rev-vdW-DF2//r2SCAN+rVV10 predicts that the reaction Hf(NEtMe)4 → Hf(NEtMe)3* + NEtMe* (dissociative adsorption) on bare α-quartz SiO2(0001), closed by siloxane bridges (1.44 nm² cell) (remark: r2SCAN+rVV10 missed its lab check on barriers; may be largely strain) has a transition-state energy relative to the adsorbed state of 3.10 eV, a ΔETS with reactants at infinite separation as reference of 2.43 eV, a reverse barrier of 0.03 eV and an effective energy barrier (largest climb from any state to any later state on the path) of 3.10 eV.

rev-vdW-DF2//r2SCAN+rVV10 gives the etch step *HfBr3 + HBr(g) → *HfBr3-Br + H (on 1 O) (HBr splitting its H-Br bond; once the site has reacted with 3 HBr) on amorphous HfO2 with an unpassivated surface (surface unit cell of 1.19 nm²) (remark: not checked against measurements; a higher saddle may lie on the way; a lower path may exist; a surface atom is also pulled from its site; one patch of a glass that a learned potential made; the saddle covers only a later part of the step; the saddle may be that of another motion) a ΔE‡ relative to the initial state of 0.01 eV, a saddle-point energy relative to the separated reactants of -0.68 eV and an overall activation barrier (maximum energy increase from any state to a subsequent one) of 0.01 eV.